Relaxed structures from a DFT study of Sc on Ga's site at the perfect basal screw dislocation in GaN (P63mc)

They can include metastable forms and reference structures, such as a clean host or a free molecule. Learned potentials proposed many of the starting structures, and made any amorphous part.

The defect in the dipole's cell (Ga287N288Sc, charge -2), relaxed in r2SCAN:
576
Lattice="16.6421 -15.5336 1.5917 16.5744 15.5336 -1.592 0 0 12.7345" pbc="T T T"
N 23.262 7.452 -0.682
Ga 10.365 8.084 -0.626
N 12.206 7.452 -0.473
Ga 21.426 8.095 -0.511
N 21.433 10.046 -0.495
Ga 12.207 10.671 -0.489
N 21.421 4.87 -0.39
Ga 12.219 5.501 -0.413
N 17.736 7.459 -0.403
Ga 15.897 8.092 -0.396
N 15.899 10.042 -0.402
Ga 17.739 10.681 -0.397
N 15.903 4.866 -0.307
Ga 17.738 5.508 -0.315
N 17.735 12.631 -0.326
Ga 15.896 13.266 -0.303
N 12.205 2.264 -0.178
Ga 21.351 2.914 -0.175
N 17.717 2.274 -0.118
Ga 15.888 2.916 -0.136
N 15.923 -0.318 0.144
Ga 17.752 0.327 0.125
N 21.416 -0.347 0.229
Ga 12.238 0.318 0.183
N 3.862 2.275 0.203
N 25.954 2.272 0.229
Ga 29.76 2.914 0.177
N 17.766 -2.905 0.329
Ga 15.928 -2.267 0.303
Ga 23.223 0.322 0.343
N 12.246 -2.918 0.389
Ga 21.449 -2.284 0.429
N 10.429 -0.325 0.377
Ga 10.411 -2.268 0.531
N 10.406 -5.499 0.649
N 23.294 -2.891 0.633
Ga 7.612 2.902 0.559
N 7.614 4.854 0.611
Ga 26.047 5.484 0.607
Ga 23.308 -4.847 0.657
N 27.011 -5.497 0.939
Ga 6.701 -4.85 0.936
Ga 24.201 8.086 0.884
N 6.69 -2.896 0.961
N 24.216 4.845 0.99
Ga 9.444 5.49 0.966
N 9.431 7.444 0.952
Ga 27.013 -2.262 1.055
Ga 24.155 2.892 1.139
N 20.497 7.462 1.097
Ga 13.134 8.088 1.126
N 13.137 10.038 1.107
Ga 20.504 10.68 1.114
N 28.848 -2.914 1.197
Ga 4.855 -2.271 1.172
N 27.025 -0.311 1.206
N 9.395 2.249 1.247
N 13.147 4.861 1.203
Ga 20.495 5.513 1.201
N 14.974 7.455 1.196
Ga 18.659 8.096 1.182
N 18.663 10.046 1.186
Ga 14.974 10.677 1.19
Ga 6.647 0.351 1.31
N 18.657 4.872 1.286
Ga 14.98 5.504 1.271
N 14.973 12.626 1.273
Ga 18.66 13.268 1.273
N 4.838 -0.32 1.386
N 32.538 -0.318 1.446
Ga 28.842 0.319 1.396
N 20.427 2.267 1.447
Ga 13.133 2.913 1.405
Ga 1.15 0.328 1.474
N 14.966 2.272 1.472
Ga 18.62 2.922 1.464
N 15.013 -13.265 1.712
Ga 18.684 -12.612 1.744
N 18.669 -0.321 1.747
Ga 14.996 0.323 1.718
N 28.795 2.266 1.739
N 13.173 -0.323 1.791
Ga 20.493 0.33 1.771
Ga 4.798 2.925 1.834
N 18.7 -10.661 1.905
Ga 15.021 -10.029 1.909
N 15.007 -2.909 1.91
Ga 18.686 -2.269 1.916
Ga 26.961 2.911 1.879
N 13.187 -10.674 1.968
Ga 20.537 -10.021 1.995
N 15.011 -8.079 1.986
Ga 18.695 -7.44 2.006
N 18.695 -5.49 2
Ga 15.009 -4.857 1.992
N 20.522 -2.91 2.024
Ga 13.168 -2.271 1.955
N 24.279 -0.316 2.048
Ga 9.444 0.32 1.96
N 6.591 2.242 2.022
N 20.534 -8.072 2.094
Ga 13.17 -7.446 2.052
N 13.172 -5.498 2.071
Ga 20.536 -4.859 2.077
N 9.463 -8.096 2.221
N 9.463 -2.908 2.164
Ga 24.242 -2.259 2.241
N 26.996 4.85 2.155
Ga 6.666 5.488 2.193
Ga 24.236 -7.448 2.302
N 24.241 -5.492 2.271
Ga 9.472 -4.857 2.254
N 7.635 -5.494 2.507
Ga 26.079 -4.855 2.518
Ga 7.64 -2.257 2.542
N 23.266 7.443 2.498
N 26.069 -2.904 2.607
N 10.39 4.852 2.599
Ga 23.267 5.49 2.597
Ga 10.365 8.084 2.557
N 12.207 7.452 2.711
Ga 21.43 8.092 2.672
N 21.435 10.044 2.689
Ga 12.209 10.67 2.694
N 3.922 -2.902 2.764
Ga 29.776 -2.269 2.814
N 7.686 -0.314 2.751
Ga 26.045 0.323 2.813
N 23.18 2.24 2.838
Ga 10.377 2.907 2.837
N 21.426 4.873 2.791
Ga 12.219 5.501 2.77
N 17.736 7.46 2.782
Ga 15.896 8.093 2.788
N 15.899 10.043 2.78
Ga 17.739 10.681 2.786
N 15.902 4.866 2.878
Ga 17.737 5.51 2.872
N 17.735 12.631 2.857
Ga 15.897 13.267 2.879
N 2.079 -0.316 3.039
N 29.781 -0.319 2.972
Ga 3.905 0.339 3.026
N 12.205 2.264 3.007
Ga 21.384 2.921 2.982
Ga 31.607 0.323 3.053
N 17.709 2.274 3.077
Ga 15.882 2.917 3.054
N 17.762 -13.259 3.313
Ga 15.933 -12.618 3.318
N 15.92 -0.318 3.33
Ga 17.748 0.327 3.313
Ga 29.736 2.913 3.346
N 21.436 -0.324 3.408
Ga 12.238 0.318 3.367
N 3.863 2.275 3.385
N 15.942 -10.668 3.487
Ga 17.777 -10.024 3.502
N 17.764 -2.904 3.516
Ga 15.926 -2.267 3.487
Ga 23.248 0.343 3.501
N 25.994 2.255 3.485
N 21.465 -10.656 3.588
Ga 12.253 -10.034 3.582
N 12.241 -8.084 3.649
N 17.772 -8.075 3.59
Ga 15.932 -7.441 3.579
N 15.933 -5.492 3.585
Ga 17.771 -4.854 3.584
N 12.245 -2.918 3.573
Ga 21.457 -2.273 3.613
N 10.429 -0.325 3.561
Ga 21.467 -7.443 3.702
N 21.468 -5.491 3.684
Ga 12.243 -4.865 3.668
Ga 10.411 -2.268 3.715
Ga 7.612 2.902 3.743
Ga 10.398 -7.453 3.8
N 10.405 -5.502 3.831
Ga 23.308 -4.85 3.843
N 23.295 -2.896 3.821
N 7.614 4.854 3.795
Ga 26.051 5.489 3.796
N 23.303 -8.09 3.873
N 27.012 -5.498 4.122
Ga 6.701 -4.849 4.12
N 6.69 -2.895 4.144
N 9.432 7.444 4.136
Ga 24.202 8.084 4.067
Ga 27.018 -2.267 4.239
N 24.225 4.855 4.176
Ga 9.444 5.49 4.15
Ga 24.217 2.905 4.275
N 20.499 7.461 4.28
Ga 13.134 8.088 4.309
N 13.138 10.036 4.291
Ga 20.505 10.68 4.297
N 28.853 -2.916 4.38
Ga 4.855 -2.27 4.356
N 27.036 -0.322 4.388
N 9.394 2.249 4.431
N 13.147 4.861 4.387
Ga 20.501 5.512 4.385
N 14.975 7.455 4.38
Ga 18.661 8.096 4.366
N 18.663 10.046 4.37
Ga 14.976 10.676 4.374
Ga 6.647 0.351 4.493
N 18.663 4.872 4.468
Ga 14.98 5.504 4.456
N 14.977 12.625 4.456
Ga 18.66 13.268 4.457
N 4.838 -0.32 4.569
N 32.539 -0.317 4.625
Ga 28.849 0.318 4.58
N 20.462 2.274 4.614
Ga 13.132 2.913 4.59
Ga 18.641 2.921 4.641
Ga 1.152 0.329 4.655
N 14.964 2.272 4.66
N 14.998 -13.262 4.888
Ga 18.685 -12.611 4.926
N 18.68 -0.316 4.928
Ga 14.995 0.323 4.904
N 28.819 2.263 4.93
N 13.172 -0.323 4.975
Ga 20.506 0.337 4.953
Ga 4.798 2.925 5.018
N 13.182 -10.674 5.148
N 18.701 -10.661 5.087
Ga 15.016 -10.03 5.09
N 15.006 -2.908 5.094
Ga 13.168 -2.271 5.139
Ga 18.689 -2.266 5.099
Ga 9.444 0.32 5.144
Ga 26.993 2.91 5.085
Ga 20.538 -10.021 5.179
N 15.009 -8.08 5.169
Ga 13.168 -7.446 5.234
Ga 18.696 -7.438 5.189
N 18.697 -5.488 5.184
Ga 15.008 -4.857 5.175
N 20.527 -2.903 5.205
N 24.29 -0.311 5.221
N 6.591 2.242 5.205
N 20.535 -8.072 5.278
N 13.172 -5.498 5.254
Ga 20.538 -4.854 5.26
N 9.463 -2.908 5.347
N 27.004 4.853 5.342
N 9.465 -8.091 5.407
Ga 9.472 -4.858 5.437
Ga 24.246 -2.255 5.422
Ga 6.666 5.488 5.377
Ga 24.236 -7.449 5.486
N 24.242 -5.494 5.456
N 7.634 -5.495 5.689
Ga 26.08 -4.857 5.701
Ga 7.64 -2.256 5.725
N 23.268 7.444 5.681
Ga 10.365 8.083 5.741
N 26.071 -2.907 5.79
N 10.389 4.853 5.783
Ga 23.275 5.49 5.781
N 3.922 -2.902 5.947
N 7.686 -0.314 5.935
N 12.207 7.452 5.894
Ga 21.432 8.091 5.856
N 21.435 10.044 5.872
Ga 12.211 10.668 5.877
Ga 29.781 -2.272 5.997
Ga 26.058 0.326 5.989
N 23.207 2.248 5.991
Ga 10.376 2.907 6.021
N 21.432 4.877 5.975
Ga 12.219 5.501 5.954
N 17.737 7.459 5.965
Ga 15.898 8.092 5.971
N 15.9 10.042 5.964
Ga 17.739 10.681 5.97
N 17.736 12.631 6.041
N 15.905 4.866 6.061
Ga 17.741 5.509 6.054
Ga 15.897 13.266 6.064
N 2.078 -0.315 6.222
N 29.792 -0.324 6.152
Ga 3.904 0.339 6.209
Ga 31.615 0.322 6.235
N 12.204 2.264 6.191
Ga 15.891 2.916 6.235
Ga 21.409 2.926 6.16
N 17.723 2.276 6.255
N 17.761 -13.259 6.492
Ga 15.932 -12.617 6.492
N 15.925 -0.317 6.512
Ga 17.753 0.329 6.495
Ga 29.765 2.916 6.523
N 21.447 -0.318 6.59
Ga 12.237 0.318 6.551
N 3.862 2.275 6.568
N 15.942 -10.667 6.667
Ga 17.777 -10.024 6.684
N 17.766 -2.902 6.698
Ga 15.928 -2.266 6.67
N 10.428 -0.325 6.745
Ga 23.259 0.355 6.672
N 26.014 2.252 6.675
N 21.465 -10.656 6.772
Ga 12.257 -10.031 6.767
N 12.243 -8.081 6.833
N 17.773 -8.074 6.773
Ga 15.933 -7.441 6.761
N 15.934 -5.491 6.768
Ga 17.772 -4.852 6.767
N 12.245 -2.918 6.757
Ga 21.462 -2.268 6.795
Ga 21.467 -7.442 6.885
N 21.47 -5.49 6.866
Ga 12.243 -4.864 6.851
Ga 10.411 -2.268 6.898
Ga 7.611 2.902 6.927
Ga 10.4 -7.45 6.985
N 10.405 -5.499 7.014
Ga 23.309 -4.849 7.025
N 23.298 -2.895 7.003
N 7.614 4.854 6.979
Ga 26.057 5.491 6.981
N 23.303 -8.09 7.057
Ga 24.204 8.089 7.248
N 27.013 -5.499 7.306
Ga 6.701 -4.848 7.303
N 6.69 -2.894 7.328
Ga 9.444 5.49 7.334
N 9.431 7.444 7.32
Ga 27.024 -2.271 7.42
N 24.23 4.857 7.359
Ga 4.855 -2.27 7.539
Ga 24.239 2.904 7.455
N 20.499 7.461 7.463
Ga 13.134 8.087 7.493
Ga 18.661 8.095 7.549
N 13.138 10.035 7.476
Ga 20.505 10.681 7.48
N 28.858 -2.92 7.563
N 27.052 -0.33 7.561
N 9.394 2.249 7.615
N 13.148 4.861 7.57
Ga 14.982 5.504 7.638
Ga 20.504 5.512 7.569
N 14.975 7.454 7.563
N 18.663 10.046 7.553
Ga 14.976 10.675 7.558
N 14.977 12.624 7.64
Ga 18.66 13.268 7.641
Ga 6.646 0.351 7.677
N 18.665 4.873 7.652
N 4.837 -0.32 7.753
N 32.54 -0.318 7.811
Ga 1.152 0.328 7.84
Ga 28.863 0.317 7.758
N 14.967 2.272 7.84
N 20.477 2.279 7.795
Ga 13.134 2.913 7.772
Ga 18.652 2.922 7.824
N 15.019 -13.263 8.069
Ga 18.684 -12.612 8.108
N 18.684 -0.315 8.109
Ga 14.997 0.323 8.086
Ga 20.51 0.342 8.133
N 28.861 2.261 8.1
N 13.174 -0.322 8.158
Ga 4.797 2.925 8.201
Ga 27.04 2.905 8.246
N 13.191 -10.67 8.33
N 18.7 -10.661 8.27
Ga 15.022 -10.028 8.273
N 15.008 -2.908 8.277
Ga 13.169 -2.27 8.322
Ga 18.692 -2.265 8.281
Ga 9.444 0.32 8.328
Ga 20.537 -10.021 8.362
N 15.013 -8.078 8.352
Ga 13.172 -7.444 8.417
Ga 18.696 -7.438 8.372
N 13.173 -5.496 8.437
N 18.698 -5.488 8.367
Ga 15.009 -4.856 8.358
Ga 20.539 -4.854 8.442
N 20.529 -2.903 8.385
N 24.303 -0.311 8.397
N 6.59 2.242 8.389
N 20.535 -8.072 8.461
N 9.464 -2.906 8.531
N 27.016 4.853 8.52
N 9.467 -8.088 8.591
N 24.242 -5.493 8.639
Ga 9.473 -4.855 8.62
Ga 24.252 -2.255 8.601
Ga 6.665 5.488 8.56
Ga 24.236 -7.449 8.67
N 7.636 -5.49 8.872
Ga 26.081 -4.857 8.884
Ga 7.64 -2.256 8.909
N 23.265 7.457 8.858
Ga 10.365 8.084 8.925
N 26.074 -2.908 8.972
N 10.39 4.853 8.966
Ga 23.276 5.501 8.959
Ga 21.43 8.095 9.038
N 3.921 -2.901 9.131
N 7.686 -0.314 9.119
Ga 12.219 5.501 9.138
N 12.207 7.452 9.078
N 17.737 7.459 9.148
N 15.9 10.042 9.148
N 21.433 10.047 9.056
Ga 12.21 10.668 9.062
Ga 29.78 -2.275 9.181
Ga 26.087 0.322 9.155
N 23.226 2.247 9.185
Ga 10.377 2.907 9.204
N 15.904 4.866 9.244
N 21.433 4.878 9.158
Ga 17.74 5.509 9.236
Ga 15.898 8.092 9.155
Ga 17.739 10.68 9.154
N 17.735 12.631 9.225
Ga 15.896 13.265 9.248
N 29.79 -0.326 9.341
Ga 21.425 2.926 9.349
N 2.078 -0.316 9.408
Ga 3.904 0.339 9.393
Ga 31.615 0.32 9.421
N 12.205 2.264 9.373
N 17.721 2.275 9.432
Ga 15.891 2.916 9.416
N 17.766 -13.259 9.678
Ga 15.938 -12.618 9.679
N 15.926 -0.317 9.694
Ga 12.238 0.318 9.734
Ga 17.755 0.328 9.676
Ga 29.772 2.912 9.709
N 21.442 -0.323 9.77
Ga 23.251 0.34 9.837
N 26.112 2.229 9.8
N 3.862 2.275 9.753
N 15.944 -10.668 9.852
Ga 12.264 -10.029 9.949
Ga 17.778 -10.025 9.868
Ga 15.934 -7.44 9.945
Ga 17.772 -4.853 9.95
N 12.246 -2.917 9.94
N 17.767 -2.903 9.88
Ga 15.928 -2.266 9.853
N 10.429 -0.324 9.928
N 21.464 -10.656 9.955
N 12.247 -8.079 10.016
N 17.773 -8.075 9.956
N 15.934 -5.491 9.952
N 21.471 -5.49 10.049
Ga 12.245 -4.863 10.035
Ga 21.46 -2.273 9.977
Ga 21.467 -7.443 10.068
Ga 10.411 -2.268 10.082
Ga 7.611 2.902 10.11
N 23.303 -8.09 10.24
Ga 10.405 -7.446 10.166
N 10.407 -5.496 10.198
Ga 23.31 -4.846 10.209
N 23.3 -2.89 10.185
N 7.614 4.854 10.162
Ga 26.058 5.5 10.152
Ga 24.203 8.079 10.431
N 27.012 -5.497 10.491
Ga 6.701 -4.85 10.488
N 6.69 -2.896 10.512
N 24.223 4.907 10.528
Ga 9.444 5.49 10.517
N 9.431 7.444 10.503
Ga 27.02 -2.272 10.606
N 20.499 7.46 10.646
N 28.855 -2.919 10.748
Ga 4.855 -2.271 10.723
Ga 20.5 5.509 10.75
N 14.974 7.455 10.747
Ga 13.134 8.088 10.677
Ga 18.661 8.095 10.732
N 13.137 10.037 10.66
N 18.663 10.045 10.737
Ga 14.975 10.675 10.741
Ga 20.504 10.681 10.664
N 27.039 -0.332 10.759
N 9.394 2.249 10.798
Sc 24.325 2.841 10.798
N 13.147 4.861 10.754
N 18.661 4.871 10.835
Ga 14.981 5.504 10.822
N 14.974 12.625 10.825
Ga 18.659 13.268 10.825
N 4.838 -0.32 10.937
Ga 28.854 0.306 10.946
Ga 6.646 0.351 10.861
N 32.538 -0.319 10.998
Ga 1.151 0.328 11.025
N 14.967 2.272 11.021
N 20.463 2.272 10.972
Ga 13.134 2.913 10.955
Ga 18.643 2.92 11.002
N 15.023 -13.265 11.257
Ga 18.684 -12.612 11.294
N 13.174 -0.322 11.341
N 18.681 -0.318 11.293
Ga 14.997 0.323 11.268
Ga 20.51 0.334 11.319
N 28.864 2.253 11.298
Ga 4.798 2.925 11.385
Ga 27.068 2.905 11.425
N 13.191 -10.675 11.517
N 18.7 -10.661 11.455
Ga 15.023 -10.029 11.458
Ga 20.537 -10.021 11.546
N 15.013 -8.079 11.537
N 18.696 -5.49 11.55
Ga 15.01 -4.857 11.542
N 15.008 -2.908 11.46
Ga 13.169 -2.27 11.506
Ga 18.69 -2.267 11.464
Ga 9.444 0.32 11.511
N 20.535 -8.072 11.645
Ga 13.172 -7.444 11.602
Ga 18.696 -7.44 11.556
N 13.173 -5.496 11.621
Ga 20.537 -4.859 11.624
N 20.525 -2.91 11.565
N 24.276 -0.287 11.597
N 6.59 2.242 11.573
N 9.464 -2.908 11.715
N 27.01 4.848 11.702
Ga 6.665 5.488 11.744
N 9.473 -8.081 11.771
N 24.241 -5.493 11.822
Ga 9.472 -4.858 11.804
Ga 24.243 -2.245 11.786
Ga 24.236 -7.449 11.853
N 7.635 -5.496 12.057
Ga 26.077 -4.854 12.069
Ga 7.64 -2.257 12.093
N 10.39 4.853 12.15
Ga 23.261 5.502 12.142
N 26.066 -2.902 12.158
N 3.921 -2.901 12.315
N 7.686 -0.314 12.302
Ga 29.777 -2.274 12.367
Ga 26.05 0.32 12.351
Ga 10.377 2.907 12.387
N 29.784 -0.325 12.529
N 23.093 2.18 12.492
N 2.078 -0.316 12.592
Ga 3.904 0.339 12.577
Ga 31.61 0.32 12.607
N 17.763 -13.259 12.864
Ga 15.935 -12.619 12.868
N 15.943 -10.669 13.038
N 21.464 -10.656 13.139
Ga 12.264 -10.028 13.133
Ga 17.778 -10.025 13.053
N 17.773 -8.076 13.141
Ga 15.933 -7.441 13.129
N 15.933 -5.492 13.136
Ga 17.772 -4.854 13.133
N 12.245 -8.081 13.2
N 21.468 -5.49 13.234
Ga 12.244 -4.864 13.219
Ga 21.467 -7.443 13.252
N 23.303 -8.09 13.424
Ga 10.402 -7.45 13.352
